Simulation summary

bare (0001)-oriented titanium surface, ordered monolayer of the phosphonic acid C18H39O3P (R-PO(OH)2 → RPO3H* + ½ H2, R = octadecyl), surface density 3.85 molecules per nm², 2 in each cell
functional: r2SCAN+rVV10 on rev-vdW-DF2 geometries
remark: not checked against measurements; r2SCAN+rVV10's magnetism here may be an artefact
substrate work function before coating: 4.62 eV

the second transition state in the aqueous cleavage of the Si-O bond of Si(OH)2-O in the ring Si(OH)2O(SiH2O)2 (a cluster model of strained SiO2) by H2PO4⁻, 3 further explicit waters, etchant at 1 mol/L, associative path; at this point: Si-O breaks and H transfer
functional: B3LYP-D4/C-PCM
Si–O distance to the leaving group: 2.185 Å
unsigned wavenumber of the imaginary mode: 197 1/cm

gaseous CoCl(NH2), name: amidochlorocobalt
functional: G0W0@ωB97X-D3(BJ)//ωB97X-D3(BJ)
remark: not checked against measurements
ionisation energy of occupied level 1, counted from the highest, degenerate levels grouped: 9.8 eV
ionisation energy of occupied level 2, counted from the highest, degenerate levels grouped: 10.0 eV
ionisation energy of occupied level 3, counted from the highest, degenerate levels grouped: 10.1 eV
ionisation energy of occupied level 4, counted from the highest, degenerate levels grouped: 10.8 eV
ionisation energy of occupied level 5, counted from the highest, degenerate levels grouped: 11.1 eV
ionisation energy of occupied level 6, counted from the highest, degenerate levels grouped: 11.1 eV

amorphous Ga-Zn mixed oxide with a molar Ga-to-Zn ratio of 1:5, O atom (neighbours Ga at 1.77 Å (which has 3 O), Zn at 1.96 Å (4 O), Zn at 2.02 Å (4 O); 1.86 Å from the defect) at an O vacancy (charge +2; the missing O was bonded to 1 Ga and 2 Zn; nearest metals Zn at 2.0 Å, Ga at 2.0 Å, Zn at 2.5 Å, Zn at 3.2 Å and Ga at 3.2 Å), broadened by 1 eV, energy scale aligned to the experimental peak of ZnO
functional: r2SCAN with half a core hole
remark: not checked against measurements; a learned potential made the glass
absolute height of the 1st of 5 peaks in the oxygen K-edge absorption spectrum: 0.83 Mb
maximum cross-section σ_max of O K-edge absorption peak 2 of 5: 0.82 Mb
maximum cross-section of the 3rd of 5 peaks in the O K-edge absorption spectrum: 1.09 Mb
σ_abs at the 4th of 5 O K-edge maxima: 0.54 Mb
σ_abs at the 5th of 5 O K-edge maxima: 0.61 Mb

monoclinic hafnium oxide [#14], hafnium–oxygen divacancy, O site surrounded by 3 Hf atoms averaging 2.08 Å away, m_tot(q = 0) = 0 μB, m_tot(q = -1) = 1 μB, q = 0 not in its ground-state configuration
functional: DD-r2SCAN
remark: one charge is never the lowest (negative U)
ΔQ (0/-1): 5.84 amu^½ Å
peak atomic displacement for the 0/-1 charge-state pair: 0.97 Å

MgZn3Se4 [P-43m], K on Mg's site, an ordered alloy
functional: DD-RSH-CAM
remark: this method missed its lab check
(1+/1−) thermodynamic transition level above the valence band edge: 0.96 eV
(1+/1−) thermodynamic transition level below the conduction band edge: 2.42 eV

In-Lu co-doped wurtzite AlN with 8.33% In and 8.33% Lu on the cation sites, zero stress, single Al40In4Lu4N48 SQS, homogeneous polarization switching via the nonpolar h-BN-like phase
functional: DFT (LDA)
remark: the same calculation in r2SCAN+rVV10 missed its lab check; real films switch at far lower fields
intrinsic switching field from the maximum slope of the energy path, forward: 27.3 MV/cm
theoretical intrinsic coercivity from the steepest slope of the polarization-reversal path, backward: 26.5 MV/cm

dissociation of adsorbed N2H4 into 2 adsorbed NH2 on Ru(0001) at a F precoverage of 11.8 nm⁻², lateral cell area: 1.02 nm²
functional: harmonic transition-state theory on r2SCAN+rVV10//rev-vdW-DF2
remark: the same calculation in rev-vdW-DF2 missed its lab check on clean surfaces' barriers
log10 k_fwd (s⁻¹) at 200 °C: -3.6
log10 k_fwd (s⁻¹) at 300 °C: -0.5
log10 k_fwd (s⁻¹) at 400 °C: 1.6
common logarithm of the rate constant of the back reaction in s⁻¹ per site, at 300 °C and unit coverages: -0.8

pentatitanium trisilicide [#193], N diffusing interstitially, along [001], where transport is fastest, 1 bar N2 atmosphere, treated as an ideal dilute solution without compound formation
functional: r2SCAN + harmonic transition-state theory
remark: not checked against measurements; beyond the dilute limit, so only a formal value
base-10 logarithm of the permeability in atoms per meter per second at 100 °C: 27.2
base-10 logarithm of the permeability in atoms per meter per second at 400 °C: 22.8
base-10 logarithm of the permeability in atoms per meter per second at 800 °C: 20.8

AlH(CH3)2* on RuAl(100) (Al-terminated) with 13.0 F per nm² pre-adsorbed, lateral cell area: 1.07 nm²
functional: rev-vdW-DF2
remark: this method missed its lab check on clean surfaces; the surface itself rearranges
binding energy to the surface (negative if bound): -1.68 eV

gaseous CoOCl2, name: dichlorooxocobalt
functional: G0W0@ωB97X-D3(BJ)//ωB97X-D3(BJ)
remark: not checked against measurements
ionisation energy of occupied level 19, counted from the highest, degenerate levels grouped: 16.5 eV
ionisation energy of occupied level 20, counted from the highest, degenerate levels grouped: 17.0 eV
ionisation energy of occupied level 21, counted from the highest, degenerate levels grouped: 25.3 eV
ionisation energy of occupied level 22, counted from the highest, degenerate levels grouped: 29.3 eV
ionisation energy of occupied level 23, counted from the highest, degenerate levels grouped: 31.1 eV

oxygen vacancy with incorporated nitrogen near the interface between amorphous HfO2 and the amorphous In3GaZn2O8 beneath it, 0.5 Å deep in a-In3GaZn2O8, measured from interface 2
functional: hybrid DFT (HSE06)
remark: one site in one model; the glass itself may hold the carrier; the defect moves or rebonds away from this site; this method missed its lab check
ε(+5/+1) − E_VBM, a-In3GaZn2O8: 1.51 eV

nitrogen-doped polar orthorhombic Hf0.5Zr0.5O2 (space group Pca2_1), N on 3.12% of anion sites, compensating V_O on 1.56% of O sites, (001) film, equibiaxial strain 0%, one SQS realization (Hf16Zr16O61N2), lowest unconstrained path found for polarization switching in 32 f.u.
functional: DFT (r2SCAN)
remark: not checked against measurements; the path passes a structure below both polar states
switching barrier E_b: 41.9 meV per formula unit

Li_Ni in a-Ni50Ta50, mean value over the sites sampled
functional: DFT (r2SCAN)
remark: not checked against measurements; a learned potential made the glass; some hops end in hardly any well; only 2 sites gave a value; sites were chosen for an easy hop of the host's atom
vacancy exchange barrier with a neighboring Ni vacancy: 1.13 eV

NH2-treated Ga dangling bond (N3 back-bonded) near the SiO2/Al0.25Ga0.75N interface on the polar faces, within Al0.25Ga0.75N at 0.6 Å from interface 1, formed by SiO2 and the metal-polar (0001) surface of Al0.25Ga0.75N
functional: DFT (r2SCAN)
remark: one site in one model; a metastable level in HSE06; a lower structure may be missing; the passivant also bonds to other atoms; its depth differs with its charge; the same calculation in HSE06 missed its lab check
+2/+1 CTL relative to the Al0.25Ga0.75N VBM: 0.15 eV

diffusion of the pair of substitutional Sn and a vacancy on Si sites along the (211) twin boundary in C11b MoSi2
functional: RPBE
remark: not checked against measurements; may be too low, as the bulk's cell is small
energy of the defect at the boundary minus that of the same defect in bulk MoSi2: -2.07 eV

Ru2Al3 [I4/mmm], Ga migration by the vacancy mechanism, on Al's site, paired with a vacancy of Al
functional: optB86b-vdW on r2SCAN geometries
remark: not checked against measurements
E_b(solute–vacancy), with E_b > 0 for attraction: 0.06 eV

the aqueous oxidation of the Ge-Si bond of Ge(SiH3)(OH)F-SiH3 (a cluster model of SiGe) by peracetic acid, 3 further explicit waters, etchant at 1 mol/L, multistep oxidation
functional: ωB97M-V/SMD//B3LYP-D4
remark: this method missed its lab check; the change with temperature is unreliable; ωB97M-V's barriers for Ge and SiGe are far above those from measured etch rates
free energy of activation ΔG_act (80 °C, max. rise from reactants or any prior minimum): 79.6 kJ mol⁻¹
log10 k (Eyring, per bond, k in s⁻¹, 80 °C, 1 M etchant): 1.1

subsurface interstitial C under the Mo(111) surface, 1.9 C atoms/nm², most stable site up to 2.15 Å deep
functional: BEEF-vdW on rescaled rev-vdW-DF2 geometries
remark: the same calculation in rev-vdW-DF2 missed its lab check on pure metals
absorption energy E_abs (C from gaseous CH4 minus 2 H2, negative values exothermic): 2.19 eV
energy relative to the C adatom: 0.92 eV

amorphous In-Ga oxide (In:Ga = 1:2), Ga atom (with a share of the trapped electrons; neighbours O at 1.82, 1.98 and 1.99 Å; nearest metal Ga at 2.42 Å; 1.44 Å from the defect) at an O vacancy (charge 0; the missing O was bonded to 3 Ga; nearest metals Ga at 1.4 Å, Ga at 1.6 Å, Ga at 2.3 Å, In at 3.2 Å and In at 3.7 Å)
functional: LAK ΔSCF on r2SCAN geometries
remark: not checked against measurements; a learned potential made the glass; includes a lasting rearrangement of the glass
E_B(Ga 2p) − ⟨E_B(Ga 2p, defect-free film)⟩: -0.60 eV

V_O defect in amorphous In-Si-Zn oxide, In/Si/Zn = 3/1/2, mean across sites
functional: HISS
remark: a learned potential made the glass; not checked against measurements; in r2SCAN it would probably ionise first at most sites; a larger cell would probably lower r2SCAN's barrier at most sites
minimum single-hop barrier for vacancy migration, q = 0: 1.99 eV

wurtzite Al0.67Sc0.33N(0001) thin-film capacitor with its top and bottom Mo(110) electrodes shorted together, 8 cation planes thick, ordered alloy with zigzag chains of the rarer cation, bcc Mo strained to fit the film, abrupt single-domain model, with Hf in place of all the outermost cations at its top interface, polarized away from the top interface, planes counted from the interface that the polarization points away from
functional: r2SCAN+rVV10
remark: not checked against measurements
local cation–anion polar displacement normal to the interface at cation plane 7: 0.52 Å
local cation–anion polar displacement normal to the interface at cation plane 8: 0.55 Å

RuSi [Pm-3m], Br trapped at a vacancy of Si, Br next to 8 Ru and 6 Si
functional: PBEsol on rescaled r2SCAN geometries
remark: not checked against measurements; the small cell strains the interstitial, raising its energy
E_b of interstitial Br to the vacancy (no ZPE, E_b > 0 for attraction): 6.45 eV
vacancy trap binding energy for the bromine interstitial (attraction positive, r2SCAN ZPVE included): 6.47 eV

interstitial O near the interface of amorphous SiO2 on amorphous InGaZnO4, 3.7 Å into the amorphous InGaZnO4 from interface 1, bonded to 1 O at charge +2, bonded to 2 Ga + 1 In at charge -2
functional: HISS
remark: one site in one model; a metastable level in HSE06; includes a wider rearrangement of the stack; the defect moves or rebonds away from this site; its depth differs with its charge; the same calculation in HSE06 missed its lab check
ε(+1/0) − E_VBM, a-InGaZnO4: 1.56 eV

tungsten [#229], random substitution of tungsten by argon, N_defects/N_sites = 3.0/100
functional: DFT (PBEsol)
d_min(Ar–Ar): 2.52 Å
minimum Ar–W nearest-neighbor distance: 2.46 Å
d_min(W–W): 2.61 Å

AsH3 adsorbate on a hydroxylated In2O3(111) surface (bixbyite structure) with a bridging OH coverage of 3.4 per nm², non-dissociative adsorption, θ = 0.56 nm⁻²
functional: ωB97M-V//r2SCAN+rVV10
remark: not checked against measurements
ΔE_ads (negative means binding): -0.53 eV

β-Si3N4 (0001) surface with NH2 and NH densities of 6.0 and 6.0 nm⁻², respectively, reaction Cr(CO)6 → Cr(CO)5* + CO (neutral ligand's displacement), lateral cell area of 1.50 nm²
functional: r2SCAN+rVV10
remark: not checked against measurements
precursor-state adsorption energy before reaction (negative = bound): -0.43 eV
reaction energy with both reactants and products at infinite separation: 0.31 eV
energy of reaction from isolated reactants to adsorbed products, before any product desorbs: 0.20 eV
energy required to desorb the gaseous product: 0.11 eV

rutile (titanium dioxide), Ti vacancy defect, N↑ − N↓ equivalent to 2 μB at q = 0 and 1 μB at q = -1
functional: hybrid DFT (HSE06)
remark: one charge is never the lowest (negative U); depends on the cell's size
ΔQ (0/-1): 5.66 amu^½ Å
peak atomic displacement for the 0/-1 charge-state pair: 0.96 Å

silicon carbide [#186], wurtzite, uniaxial tension along [10-10], all other stress components relaxed
functional: DFT (r2SCAN)
remark: on a k-mesh that may miss the band edges
calculated band-gap energy at 12.5% tensile elongation: 1.46 eV
calculated band-gap energy at 15% tensile elongation: 1.27 eV
calculated band-gap energy at 17.5% tensile elongation: 1.18 eV
calculated band-gap energy at 20% tensile elongation: 1.19 eV

Si0.5Ge0.5 biaxially strained to match the underlying Si(001) substrate, Si atom (bonded to 4 Si at 2.34 to 2.36 Å; 3.9 Å from the defect's centre; 3.4 Å into the Si from the interface) at a Si vacancy (charge 0; 3.4 Å into the Si from the interface) in a stack
functional: PBEsol ΔSCF on HSE06 geometries
remark: atoms' shifts narrowly missed their lab check; one small model of the interface; the frozen core made Si's shifts 12% too large in test molecules; includes this model's interface dipole
Si 2p core-level shift (CLS) from the mean binding energy inside the Si0.5Ge0.5 in the absence of the defect: -0.19 eV
initial-state contribution to the Si 2p core-level shift relative to the mean line position inside defect-free Si0.5Ge0.5: -0.18 eV
core-hole relaxation part of the Si 2p chemical shift with respect to the mean line inside the defect-free Si0.5Ge0.5: -0.01 eV

baddeleyite (zirconia), complex of an Al atom occupying a Zr lattice site and a Hf atom occupying a Zr lattice site, net charge -1 e
functional: DFT (r2SCAN)
remark: such values missed their lab check
initial-state O 1s core-level shift ΔE_B with respect to the perfect crystal for the atom at 1.2 Å from the defect centre: -0.42 eV
initial-state O 1s core-level shift ΔE_B with respect to the perfect crystal for the atom at 1.3 Å from the defect centre: -0.45 eV
initial-state O 1s core-level shift ΔE_B with respect to the perfect crystal for the atom at 2.4 Å from the defect centre: -0.22 eV
initial-state O 1s core-level shift ΔE_B with respect to the perfect crystal for the atom at 2.5 Å from the defect centre: -0.41 eV
initial-state O 1s core-level shift ΔE_B with respect to the perfect crystal for the atom at 2.6 Å from the defect centre: -0.12 eV
initial-state O 1s core-level shift ΔE_B with respect to the perfect crystal for the atom at 2.7 Å from the defect centre: -0.32 eV

gas-phase dissociative electron attachment e⁻ + SiI(NMe2)2 → SiI(NMe2) + NMe2⁻
functional: CCSD(T)//ωB97X-D3(BJ)
remark: not checked against measurements
0 K thermochemical threshold energy: 1.52 eV